rutile-phase TiO2 containing 1 Al in place of Ti and 1 F in place of O per 8 formula units, lowest-energy configuration found, (110) film under 0% biaxial strain, space group Cm, ideal rutile axes with a ≤ b by GGA-PBEsol (remark: not checked against measurements; undoped rutile TiO2 comes out much too soft; includes local shifts around the defects) -> avg. Ti polar shift ∥ a 0.015 angstrom, average polar shift of Ti in the b direction 0.015 angstrom, average polar displacement of Ti along c 0.057 angstrom
gas-phase dissociation MoCl4(PMe3) → MoCl4 + PMe3 by B2GP-PLYP-D3(BJ)//ωB97X-D3(BJ) (remark: not checked against measurements) -> ΔE_diss(0 K) 1.60 eV
CF3COOH adsorbed on Si(100)-(2×1), with one H on each dimer atom, coverage 0.85 per nm², reacted: 1 of its O on 1 Si, 1 of its C on 1 Si, inserted into a surface bond, and in the surface 1 Si-Si bond opened by RPBE-D3//r2SCAN+rVV10 (remark: not checked against measurements; other products may be lower) -> reactive adsorption energy from the gas (negative if exothermic) -0.56 eV
underdense amorphous InGaZnO4 of density 5.53 g/cm³, O atom (bonded to 1 In, 1 Ga and 1 Zn; 3.26 Å from the defect) at an O vacancy (charge +2; the missing O was bonded to 1 In, 1 Ga and 1 Zn; nearest metals Zn at 2.4 Å, In at 2.5 Å, Ga at 2.7 Å, Zn at 3.0 Å and In at 3.2 Å) by r²SCAN (remark: not checked against measurements; a learned potential made the glass; without the cell's charged background, about 0.2 eV higher per unit of positive charge; with the core hole its sign may differ) -> O 1s binding energy shift in the initial-state approximation, relative to the O mean in the pristine film -0.01 eV, O 1s binding energy shift without final-state effects, relative to the same atom in the absence of the defect 0.07 eV
aqueous reaction Si(NH2)F2-NHSiH3 + F⁻ (Si–N cleavage, SiN_x cluster model), with 3 extra explicit water molecules and 1 M etchant, via an associative route by r2SCAN-D4/SMD//B3LYP-D4 (remark: this method missed its lab check; the change with temperature is unreliable; ωB97M-V's Si-N barriers are far below those from measured etch rates) -> log10 of the Eyring rate constant per bond (s⁻¹) at 80 °C and 1 M etchant 3.8
Al2O3/SiO2 on Si(001), mean line of the regular O atoms inside the amorphous SiO2 on the channel's lower face in a stack by PBEsol ΔSCF on HSE06 geometries (remark: one small model of the interface; includes this model's interface dipole) -> O 1s core-level shift relative to the mean binding energy inside the amorphous SiO2 on the channel's top face -0.21 eV
IrCl(CO)3 on the silicon-terminated IrSi(011) surface, Miller index referred to axes b < a < c by rev-vdW-DF2 (remark: this method missed its lab check on binding energies; some starts fell apart, so it may be short-lived) -> adsorption Gibbs free energy ΔG_ads(T, p) at T = 200 °C and p = 10 Pa, harmonic approximation -1.55 eV, adsorption Gibbs free energy ΔG_ads(T, p) at T = 300 °C and p = 10 Pa, harmonic approximation -1.27 eV, adsorption Gibbs free energy ΔG_ads(T, p) at T = 400 °C and p = 10 Pa, harmonic approximation -0.99 eV
atomic O adsorbed on fluorinated anatase TiO2(101), with 5.2 terminal F and 5.2 bridging F per nm², adsorbate loading of 0.86 per nm² by ωB97M-V//r2SCAN+rVV10 (remark: not checked against measurements) -> adsorption energy (negative if bound) -1.37 eV, adsorption energy relative to ½ O2 1.31 eV